Simulation summary

SG4 gives a (11-20) slab of Br6 Cd1 In1 Tl1 (P312) (14.0 Å thick layer) an electron affinity (EA) of 4.1 eV. rev-vdW-DF2 gives an isolated sheet of α-GaTe (2-layer stack) an electron affinity (EA) of 4.0 eV.